Calculated properties

According to transition-state theory with Eckart tunneling on CCSD(T)//ωB97X-D3(BJ), the reaction CoCl2(g) + SiH2Cl2(g) → Co(SiHCl2)Cl(g) + HCl(g) (remark: not checked against measurements; its basis overbinds saddles with such heavy atoms, so the barrier is probably too low) has a log10 rate constant (cm3 molecule-1 s-1, 100 °C, high-P limit) of -31.6, a log10 rate constant (cm3 molecule-1 s-1, 200 °C, high-P limit) of -27.6, a log10 rate constant (cm3 molecule-1 s-1, 300 °C, high-P limit) of -25.0 and a log10 rate constant (cm3 molecule-1 s-1, 400 °C, high-P limit) of -23.1.